Simulation summary

HSE06 on r²SCAN geometries predicts that a Zn atom (bonded to 3 O and 1 H; to 4 O without the defect; 1.83 Å from the defect) at an O vacancy holding one H (charge +1; as H on metal; the missing O was bonded to 2 Ga and 2 Zn; nearest metals Ga at 1.8 Å, Zn at 2.0 Å, Ga at 2.5 Å, Zn at 2.7 Å and Zn at 2.9 Å) in a-GaZnO (Ga:Zn = 1:1) (remark: such values missed their lab check; a learned potential made the glass) has a quadrupole coupling C_Q of ⁶⁷Zn of 29.3 MHz.

HSE06 on r²SCAN geometries predicts that a Zn atom (bonded to 4 O; 3.46 Å from the defect) at an O vacancy (charge +2; the missing O was bonded to 1 In and 2 Ga; nearest metals Ga at 1.9 Å, Ga at 2.2 Å, In at 2.7 Å, Ga at 3.2 Å and Zn at 3.5 Å) in a-InGaZnO4 at a low density of 5.24 g/cm³ (remark: such values missed their lab check; a learned potential made the glass) has a quadrupole coupling C_Q of ⁶⁷Zn of 22.9 MHz.

HSE06 on r²SCAN geometries gives a Zn atom (bonded to 4 O; 2.64 Å from the defect) at an O vacancy holding two H (charge +2; as one H on metal and a hydroxyl; the missing O was bonded to 4 Zn; nearest metals Zn at 2.0 Å, Zn at 2.3 Å, Zn at 2.3 Å, Zn at 2.3 Å and Zn at 3.5 Å) in In-Ga-Zn oxide (amorphous, 1:1:4 metal atomic ratio) (remark: such values missed their lab check; a learned potential made the glass) a quadrupole coupling C_Q of ⁶⁷Zn of 25.6 MHz.

HSE06 on r²SCAN geometries predicts that a Zn atom (bonded to 3 O; to 4 O without the defect; 2.47 Å from the defect) at an O vacancy (charge +2; the missing O was bonded to 1 In and 3 Zn; nearest metals Zn at 2.0 Å, Zn at 2.2 Å, Zn at 2.5 Å, In at 2.6 Å and Zn at 3.4 Å) in a-InZnO (In:Zn = 1:1) (remark: such values missed their lab check; a learned potential made the glass) has a quadrupole coupling C_Q of ⁶⁷Zn of 49.7 MHz.

LAK on r²SCAN geometries gives a Zn atom (bonded to 5 O; 3.45 Å from the defect) at interstitial H (charge -1; as H on metal; nearest metals In at 1.8 Å, Ga at 2.2 Å, Zn at 2.3 Å, In at 3.1 Å and In at 3.3 Å) in In-Ga-Zn oxide (amorphous, 3:1:2 metal atomic ratio) (remark: such values missed their lab check; a learned potential made the glass; usually not the lowest form at this charge) a quadrupole coupling C_Q of ⁶⁷Zn of -19.8 MHz.

LAK on r²SCAN geometries gives a Zn atom (bonded to 4 O; to 5 O without the defect; 2.32 Å from the defect) at an O vacancy (charge +2; the missing O was bonded to 1 In and 3 Zn; nearest metals Zn at 2.0 Å, Zn at 2.0 Å, Zn at 2.3 Å, In at 2.4 Å and In at 3.3 Å) in amorphous In-Ga-Zn oxide (In:Ga:Zn = 1:1:2) (remark: such values missed their lab check; a learned potential made the glass; includes a lasting rearrangement of the glass; the sign means little, as η is near 1) a quadrupole coupling C_Q of ⁶⁷Zn of 16.4 MHz.

LAK on r²SCAN geometries gives a Zn atom (bonded to 5 O; 3.20 Å from the defect) at interstitial H (charge -1; as H on metal; nearest metals Zn at 1.7 Å, Zn at 1.7 Å, In at 2.5 Å, Ga at 3.0 Å and Zn at 3.2 Å) in In-Ga-Zn oxide (amorphous, 2:1:1 metal atomic ratio) (remark: such values missed their lab check; a learned potential made the glass; usually not the lowest form at this charge) a quadrupole coupling C_Q of ⁶⁷Zn of -24.0 MHz.

LAK on r²SCAN geometries predicts that a Zn atom (bonded to 4 O at 1.96 to 2.01 Å) in a-InZnO (In:Zn = 1:3) (defect-free, quenched sample 3) (remark: such values missed their lab check; a learned potential made the glass) has a quadrupole coupling C_Q of ⁶⁷Zn of 9.0 MHz.

r²SCAN gives a Zn atom (bonded to 4 O; 3.60 Å from the defect) at an O vacancy holding one H (charge +1; as H on metal; the missing O was bonded to 2 Ga and 1 Zn; nearest metals Ga at 2.0 Å, Ga at 2.0 Å, Zn at 2.9 Å, Ga at 3.2 Å and Ga at 3.3 Å) in amorphous In-Ga-Zn oxide (In:Ga:Zn = 1:3:2) (remark: such values missed their lab check; a learned potential made the glass) a quadrupole coupling C_Q of ⁶⁷Zn of -21.8 MHz and a field-gradient asymmetry η of 0.37.

r²SCAN predicts that a Zn atom (bonded to 4 O; 3.70 Å from the defect) at an O vacancy holding two H (charge +2; as one H on metal and a hydroxyl; the missing O was bonded to 1 Ga and 3 Zn; nearest metals Ga at 1.7 Å, Zn at 2.0 Å, Zn at 2.1 Å, Zn at 2.4 Å and Ga at 3.3 Å) in In-Ga-Zn oxide (amorphous, 1:3:6 metal atomic ratio) (remark: such values missed their lab check; a learned potential made the glass; includes a lasting rearrangement of the glass) has a quadrupole coupling C_Q of ⁶⁷Zn of -18.4 MHz and a field-gradient asymmetry η of 0.79.

r²SCAN predicts that a Zn atom (bonded to 3 O; to 4 O without the defect; 3.24 Å from the defect) at interstitial H (charge -1; as a hydroxyl; nearest metals Zn at 2.3 Å, Zn at 2.4 Å, In at 2.7 Å, In at 2.7 Å and In at 3.1 Å) in In-Ga-Zn oxide (amorphous, 5:1:6 metal atomic ratio) (remark: such values missed their lab check; a learned potential made the glass; metals trap two of the electrons, and in HSE06 such forms are almost never as stable as charge +1; includes a lasting rearrangement of the glass) has a quadrupole coupling C_Q of ⁶⁷Zn of 19.1 MHz and a field-gradient asymmetry η of 0.81.

r²SCAN gives a Zn atom (bonded to 5 O; to 6 O without the defect; 2.47 Å from the defect) at interstitial H (charge +1; as a hydroxyl; nearest metals Ga at 2.4 Å, In at 2.4 Å, Zn at 2.5 Å, Ga at 2.6 Å and Ga at 2.9 Å) in In-Ga-Zn oxide (amorphous, 2:3:1 metal atomic ratio) (remark: such values missed their lab check; a learned potential made the glass) a quadrupole coupling C_Q of ⁶⁷Zn of -18.7 MHz and a field-gradient asymmetry η of 0.85.

LAK on r²SCAN geometries predicts that a Zn atom (bonded to 5 O; 3.41 Å from the defect) at an O vacancy (charge 0; the missing O was bonded to 2 In and 1 Ga; nearest metals Ga at 1.4 Å, In at 1.8 Å, In at 2.3 Å, Zn at 2.7 Å and Zn at 3.4 Å) in In-Ga-Zn oxide (amorphous, 4:2:3 metal atomic ratio) (remark: such values missed their lab check; a learned potential made the glass) has a quadrupole coupling C_Q of ⁶⁷Zn of 19.6 MHz.

LAK on r²SCAN geometries predicts that a Zn atom (bonded to 4 O; 3.60 Å from the defect) (the higher in coupling of 2 such) at an O vacancy holding one H (charge -1; as H on metal; the missing O was bonded to 1 In and 3 Zn; nearest metals In at 1.9 Å, Zn at 1.9 Å, Zn at 2.3 Å, Zn at 2.4 Å and Zn at 3.6 Å) in a-InZnO (In:Zn = 1:2) (remark: such values missed their lab check; a learned potential made the glass; it may ionize in a larger cell; metals trap two of the electrons, and in HSE06 such forms are almost never as stable as charge +1) has a quadrupole coupling C_Q of ⁶⁷Zn of 29.6 MHz.

LAK on r²SCAN geometries gives a Zn atom (bonded to 5 O at 1.90 to 2.48 Å) in In-Ga-Zn oxide (amorphous, 4:1:1 metal atomic ratio) (defect-free, quenched sample 4) (remark: such values missed their lab check; a learned potential made the glass) a quadrupole coupling C_Q of ⁶⁷Zn of 40.0 MHz.

LAK on r²SCAN geometries predicts that a Zn atom (bonded to 5 O; 2.55 Å from the defect) at interstitial H (charge +1; as a hydroxyl; nearest metals Ga at 2.4 Å, Zn at 2.5 Å, Ga at 3.1 Å, In at 3.2 Å and Zn at 3.7 Å) in In-Ga-Zn oxide (amorphous, 3:2:1 metal atomic ratio) (remark: such values missed their lab check; a learned potential made the glass) has a quadrupole coupling C_Q of ⁶⁷Zn of 19.4 MHz.

r²SCAN gives a Zn atom (bonded to 5 O; to 4 O without the defect; 3.27 Å from the defect) at interstitial H (charge -1; as H on metal; nearest metals Zn at 1.6 Å, In at 1.9 Å, In at 3.0 Å, Zn at 3.3 Å and Zn at 3.3 Å) in amorphous In-Ga-Zn oxide (In:Ga:Zn = 2:2:1) (remark: such values missed their lab check; a learned potential made the glass; usually not the lowest form at this charge; includes a lasting rearrangement of the glass) a quadrupole coupling C_Q of ⁶⁷Zn of -27.0 MHz and a field-gradient asymmetry η of 0.19.

r²SCAN with semicore states predicts that a Zn atom (bonded to 4 O at 1.93 to 2.05 Å) in a-GaZnO (Ga:Zn = 1:5) (defect-free, quenched sample 1) (remark: such values missed their lab check; a learned potential made the glass) has a quadrupole coupling C_Q of ⁶⁷Zn of 23.4 MHz.

LAK on r²SCAN geometries gives a Zn atom (bonded to 5 O; to 4 O without the defect; 2.52 Å from the defect) at interstitial H (charge +1; as a hydroxyl; nearest metals Ga at 2.4 Å, Zn at 2.5 Å, Zn at 2.5 Å, Zn at 2.6 Å and Zn at 2.8 Å) in a-GaZnO (Ga:Zn = 1:2) (remark: such values missed their lab check; a learned potential made the glass; includes a lasting rearrangement of the glass) a quadrupole coupling C_Q of ⁶⁷Zn of -16.9 MHz.

HSE06 on r²SCAN geometries predicts that a Zn atom (bonded to 4 O; 3.38 Å from the defect) at an O vacancy holding one H (charge -1; as H on metal; the missing O was bonded to 3 In and 1 Ga; nearest metals Ga at 1.6 Å, In at 2.2 Å, In at 2.4 Å, In at 2.5 Å and Ga at 3.4 Å) in In-Ga-Zn oxide (amorphous, 2:1:2 metal atomic ratio) (remark: such values missed their lab check; a learned potential made the glass; the structure isn't a minimum in HSE06; it may ionize in a larger cell; metals trap two of the electrons, and in HSE06 such forms are almost never as stable as charge +1; the sign means little, as η is near 1) has a quadrupole coupling C_Q of ⁶⁷Zn of -19.2 MHz.

HSE06 on r²SCAN geometries gives a Zn atom (bonded to 4 O; 3.44 Å from the defect) at interstitial H (charge -1; as a hydroxyl; nearest metals In at 2.5 Å, In at 2.6 Å, In at 2.8 Å, In at 2.8 Å and Zn at 3.4 Å) in In-Ga-Zn oxide (amorphous, 10:1:1 metal atomic ratio) (remark: such values missed their lab check; a learned potential made the glass; it may ionize in a larger cell; metals trap two of the electrons, and in HSE06 such forms are almost never as stable as charge +1; the sign means little, as η is near 1) a quadrupole coupling C_Q of ⁶⁷Zn of -18.0 MHz.

LAK on r²SCAN geometries predicts that a Zn atom (bonded to 5 O at 1.92 to 2.32 Å) in In-Ga-Zn oxide (amorphous, 1:2:1 metal atomic ratio) (defect-free, quenched sample 2) (remark: such values missed their lab check; a learned potential made the glass) has a quadrupole coupling C_Q of ⁶⁷Zn of 29.1 MHz.